We ran HSE06 on r2SCAN geometries on an In atom (bonded to 5 O; 3.28 Å from the defect) at interstitial H (charge -1; as H on metal; nearest metals In at 1.8 Å, Zn at 2.7 Å, In at 2.9 Å, In at 3.3 Å and Ga at 3.3 Å) in amorphous indium gallium zinc oxide with an atomic ratio of In:Ga:Zn = 10:1:1 (remark: such values missed their lab check, which had only other elements; a learned potential made the glass; the structure isn't a minimum in HSE06; usually not the lowest form at this charge) and found that its C_Q (e²qQ/h) of ¹¹⁵In is 185 MHz. When the reaction O-B(OMe)2* + H2O → O-B(OH)(OMe)* + MeOH (co-reactant's ligand exchange; following O-H* + B(OMe)3 → O-B(OMe)2* + MeOH; the grafted B is bonded to one O of the surface) on SiO2(101) (α-cristobalite, 4.9 single silanols/nm²) (periodic cell with a 1.63 nm² cross section) is calculated with r2SCAN+rVV10, the length of the newly formed B–O bond in the product is 1.38 Å and the length of the newly formed H–O bond in the product is 0.97 Å. We ran RPBE//rev-vdW-DF2 on the reaction cyclo[C(CH2CH3)(SiH3)CHCHCHCH]* → (EtCp)* + SiH3* on Co/Si-terminated CoSi2(110) (remark: not checked against measurements) and found that its reaction energy for separately adsorbed reactants and products is -0.59 eV. When the (F(O)–V(O)) defect complex in zircon-type ZrSiO4 (charge 0, spin 1/2, about Cs symmetry, nucleus: O with 1 Si at 1.63 Å and 2 Zr at 2.14 to 2.26 Å, 3.05 Å from the atom with the most spin, mean of 2 alike) is calculated with DD-PBE0 on HSE06 geometries (remark: this charge is never the stable one; the sign means little, as η is near 1), the CQ(¹⁷O) is -2.82 MHz. When a GaInSeTe2 monolayer of the α-In2Se3 structure type, stacked Te-Ga-Se-In-Te upward from the bottom (reversed polarity (4-fold metal at top), cell clamped to the polar one (4-fold metal at bottom)) is calculated with HSE06 on r2SCAN+rVV10 geometries (remark: not checked against measurements; the reversed form is unstable), the VB maximum at 0.32 of the Γ-to-M segment (upper vacuum level set to zero) is -5.278 eV and the conduction band edge at M with respect to the vacuum level above the slab is -3.877 eV. We ran HSE06 on S on N's site next to a vacancy of Ga in wurtzite GaN (P63mc) (charge 0, spin 1, about C1 symmetry, nucleus: Ga with 4 N at 1.93 to 1.96 Å, 1.93 Å from the atom with the most spin, the higher in isotropic coupling's size of 2 such) (remark: the isotropic part lacks core polarization) and found that its smallest-magnitude principal value of the ⁶⁹Ga hyperfine tensor is -49.3 MHz, its middle principal value of A(⁶⁹Ga) by magnitude is -50.4 MHz and its principal value of A(⁶⁹Ga) with the greatest magnitude is -51.0 MHz. We ran optB86b-vdW on r2SCAN geometries on the Cu(Ag) defect in Ag (Fm-3m) (remark: not checked against measurements) and found that its solution energy of Cu relative to bulk Cu is 0.35 eV. When non-polar orthorhombic (Pbcn) HfO2 with Ca on 3.12% of the cation sites and Ta on 6.25% of the cation sites (stress-free, one quasi-random Hf29Ta2CaO64 cell) is calculated with r2SCAN+rVV10 (remark: not checked against measurements), the ΔE vs. Pca2_1 is 61.9 meV per formula unit. We ran r2SCAN+rVV10 on a surface O atom (bonded to H and 3 Zn; donating an H bond to O; 1.8 Å below the adsorbate-free surface's top heavy atom) beside reacted hexafluoroacetylacetone (enol) (split into C5HF6O2 (on Zn) and H (on O)) on ZnO(10-10) (wurtzite), hydroxylated, with 3.0 terminal OH/nm², 3.0 bridging OH/nm² and 3.0 H2O/nm² (surface coverage 0.75 nm⁻²) (remark: other products may be lower) and found that its bond distance R(O–H) is 0.97 Å, its O-Zn bond length (min) is 1.97 Å, its d_max(O–Zn) is 2.12 Å and its H···acceptor distance of the hydrogen bond donated to O is 2.06 Å. We ran rev-vdW-DF2//r2SCAN+rVV10 on the etch step *Ga + *OH + HF(g) + HF(g) → *Ga-F + HF(g) + H2O(g) (HF turning OH into H2O, with a second HF as the proton's relay) on hydroxylated β-Ga2O3(010), with 5.8 terminal OH and 5.8 bridging OH per nm² (1.37 nm² cell) (remark: not checked against measurements; a higher saddle may lie on the way; the saddle covers only a later part of the step) and found that its E_act (measured from the beginning of the reaction pathway) is 0.08 eV and its barrier height relative to the separated reactants is -1.41 eV. When the H(i) defect in zinc-blende BN (in the q = -1 charge state) is calculated with r2SCAN + T-matrix (remark: not checked against measurements; the defect's scattering is probably a little low; a charged defect's resonance can depend on the cell's size), the lowest phonon scattering resonance frequency (sharp or broad) from phase-shift analysis is 10 THz. When HCHO(ads) on Ru(0001) precovered with cyclopentadienyl (Cp) groups at 1.9 per nm² (simulation cell of 1.59 nm² in the surface plane) is calculated with optB88-vdW//rev-vdW-DF2 (remark: the same calculation in rev-vdW-DF2 missed its lab check on clean surfaces; the clean surface's cell may differ in width), the weakening of adsorption relative to the clean surface (positive if weaker) is 0.05 eV. When the Bi(Mo) defect in MoN (Pnma) (Δμi ≤ 0 and vacancy E_f ≥ 0 as the only bounds on the rich limits, no limits from other compounds) is calculated with r²SCAN (remark: not checked against measurements; the perfect host can distort, which makes this less sure), the dissolution energy of Bi from bulk Bi (Mo-rich) is 6.32 eV and the dissolution energy of Bi from bulk Bi (N-rich) is 5.29 eV. When GaN (P63mc) with Hf on 1.39% of the Ga sites (6.1×10²⁰ cm⁻³) (periodic array of neutral dopants, at the undoped r2SCAN lattice, no spin-orbit coupling) is calculated with TASK on r2SCAN geometries (remark: not checked against measurements), the EF − EC (undoped host with the same number of electrons in jellium) is 0.947 eV. When Ni on Y's site in cubic Y2O3 (Ia-3) (charge 0, spin 1/2, on the Y site with 6 O at a mean 2.28 Å, about Ci symmetry, nucleus: Y with 6 O at 2.20 to 2.35 Å, 4.0 Å from the atom with the most spin, mean of 2 alike) is calculated with HSE06 (remark: hardly checked against measurements for such a metal; the isotropic part lacks core polarization), the ⁸⁹Y principal hyperfine coupling constant (smallest in magnitude) is -0.64 MHz, the intermediate-magnitude principal component of A(⁸⁹Y) is -0.75 MHz and the largest-magnitude principal value of the ⁸⁹Y hyperfine tensor is -1.46 MHz. We ran transition-state theory on r2SCAN+rVV10 with PBEsol's prefactor on a gallium adatom on palladium (100) (remark: this method missed its lab check on barriers; the slab's magnetism may be an artefact) and found that its adatom hop rate per path along the easy diffusion direction at 25 °C is 0.00084 s⁻¹, its adatom hop rate per path along the easy diffusion direction at 100 °C is 1.3 s⁻¹, its adatom hop rate per path along the easy diffusion direction at 250 °C is 5400 s⁻¹ and its adatom hop rate per path along the easy diffusion direction at 400 °C is 560000 s⁻¹. When an O atom (bonded to 1 In, 1 Ga and 1 Zn; 3.74 Å from the defect) at an O vacancy holding one H (charge -1; as H on metal; the missing O was bonded to 1 In, 1 Ga and 1 Zn; nearest metals Ga at 1.5 Å, In at 1.8 Å, Zn at 2.1 Å, In at 3.6 Å and In at 3.6 Å) in amorphous indium gallium zinc oxide with an atomic ratio of In:Ga:Zn = 2:1:1 is calculated with r²SCAN (remark: not checked against measurements; a learned potential made the glass; it may ionize in a larger cell; metals trap two of the electrons, and in HSE06 such forms are almost never as stable as charge +1; without the cell's charged background, about 0.2 eV higher per unit of positive charge; with the core hole its sign may differ), the initial-state O 1s core-level binding energy shift relative to the O average in the defect-free film is -0.35 eV and the change in the atom's initial-state O 1s binding energy on introducing the defect is -0.07 eV. We ran LAK on r2SCAN geometries on an O atom (bonded to 1 In and 3 Zn at 1.98 to 2.24 Å) in amorphous oxide of In and Zn in the atomic ratio 1:1 (defect-free quenched configuration #7) (remark: such values missed their lab check; a learned potential made the glass; the sign means little, as η is near 1) and found that its C_Q(¹⁷O) is 2.52 MHz. We ran DD-PBE0 on HSE06 geometries on the Se(O) defect in monoclinic HfO2 (q = +3, S = 1/2, 3-fold coordinated O site with a mean Hf–O distance of 2.08 Å, approximate C1 symmetry) (remark: this charge is never the stable one) and found that its N↑ − N↓ summed over all Hf atoms is 0.05 electrons, its N↑ − N↓ summed over all O atoms is 0.48 electrons and its N↑ − N↓ summed over all Se atoms is 0.47 electrons. When the NH3 + O → NH2 + OH reaction with all species adsorbed on Rh(100) is calculated with RPBE//rev-vdW-DF2 (remark: not checked against measurements), the reaction energy for separately adsorbed reactants and products is -0.16 eV. When t-phase Hf0.5Zr0.5O2 (P42/nmc) doped with 6.25% Sc (cation-site basis) and 3.12% Cl (anion-site basis) (zero external stress, random alloy modelled by one Hf15Zr15Sc2O62Cl2 SQS) is calculated with PBEsol (remark: not checked against measurements; the tetragonal cell is distorted, and is tetragonal only on average), the short lattice constant of the pseudocubic cell is 5.104 Å, the length of the middle pseudocubic axis is 5.122 Å and the max(apc, bpc, cpc) is 5.214 Å. We ran LAK on r2SCAN geometries on an O atom (bonded to 1 In and 2 Zn; 3.22 Å from the defect) at interstitial H (charge -1; as H on metal; nearest metals In at 1.9 Å, In at 1.9 Å, Ga at 3.2 Å, Ga at 3.3 Å and Ga at 3.3 Å) in amorphous indium gallium zinc oxide with an atomic ratio of In:Ga:Zn = 3:1:1 (remark: such values missed their lab check; a learned potential made the glass; usually not the lowest form at this charge) and found that its C_Q(¹⁷O) is 4.62 MHz. When zb-Zn0.67Mg0.33O:Zr with Zr on 2.08% of cation sites and compensating cation vacancies on 2.08% (zero external stress, random alloy modelled by one Zn30Mg16ZrO48 SQS) is calculated with HSE06 on r2SCAN+rVV10 geometries (remark: not checked against measurements), the VBO vs. wurtzite phase, anion-site alignment is 0.16 eV and the conduction band edge position relative to the wurtzite conduction band edge, aligned at the anions is -0.16 eV. When an In atom (bonded to 5 O; to 6 O without the defect; 2.88 Å from the defect) at interstitial H (charge -1; as H on metal; nearest metals In at 1.8 Å, In at 1.9 Å, In at 2.9 Å, In at 3.2 Å and In at 3.3 Å) in amorphous oxide of In and Ga in the atomic ratio 3:1 is calculated with LAK on r2SCAN geometries (remark: such values missed their lab check, which had only other elements; a learned potential made the glass; usually not the lowest form at this charge), the C_Q (e²qQ/h) of ¹¹⁵In is -197 MHz.